Simulation summary

At the LAK on r²SCAN geometries level, a Zn atom (bonded to 4 O and 1 H; to 4 O without the defect; 1.84 Å from the defect) at an O vacancy holding one H (charge -1; as H on metal; the missing O was bonded to 1 In, 1 Ga and 1 Zn; nearest metals In at 1.5 Å, Ga at 1.7 Å, Zn at 1.9 Å, Zn at 3.4 Å and Zn at 3.4 Å) in low-density a-InGaZnO4 (ρ = 5.24 g/cm³) (remark: such values missed their lab check; a learned potential made the glass; metals trap two of the electrons, and in HSE06 such forms are almost never as stable as charge +1; the sign means little, as η is near 1) shows a C_Q(⁶⁷Zn) of -25.7 MHz. According to HSE06 on r²SCAN geometries, a Zn atom (bonded to 4 O at 1.89 to 2.12 Å) in amorphous InGaZnO_x (In/Ga/Zn molar ratio 4/2/3) (pristine structure from quench run 3) (remark: such values missed their lab check; a learned potential made the glass) has a C_Q(⁶⁷Zn) of -28.0 MHz. At the HSE06 on r²SCAN geometries level, a Zn atom (bonded to 4 O at 1.90 to 2.04 Å) in amorphous indium zinc oxide with an atomic In:Zn ratio of 1:3 (pristine structure from quench run 1) (remark: such values missed their lab check; a learned potential made the glass) shows a C_Q(⁶⁷Zn) of -26.0 MHz. At the r²SCAN level, a Zn atom (bonded to 4 O; 3.36 Å from the defect) at an O vacancy holding two H (charge 0; as two H on metals; the missing O was bonded to 1 Ga and 3 Zn; nearest metals Zn at 2.0 Å, Zn at 2.1 Å, Ga at 2.6 Å, Zn at 2.8 Å and Zn at 3.3 Å) in amorphous InGaZnO_x (In/Ga/Zn molar ratio 1/3/6) (remark: such values missed their lab check; a learned potential made the glass) shows a C_Q(⁶⁷Zn) of -42.5 MHz and an asymmetry parameter of the nuclear quadrupole interaction of 0.71.